DFT results

According to optB88-vdW//rev-vdW-DF2, the reaction Si(CH$_{3}$)$_{3}$(N(C(CH$_{3}$)(NCH$_{3}$))(CH$_{3}$))* → Si(CH$_{3}$)$_{2}$(N(C(CH$_{3}$)(NCH$_{3}$))(CH$_{3}$))* + CH$_{3}$* on Ni(111) (remark: the same calculation in rev-vdW-DF2 missed its lab check) has an activation barrier from the adsorbed reactant of 0.91 eV and an energy of the transition state relative to the gas-phase reactant of -0.64 eV.
According to r²SCAN ΔSCF on r²SCAN+rVV10 geometries, a C atom (bonded to 3 H and O) of intact adsorbed MeOH on bare wurtzite ZnO(10-10) (coverage 0.75 per nm²) has a core-level C 1s binding energy (from the vacuum level of the adsorbate-free surface, calibrated to one measured line) of 291.81 eV.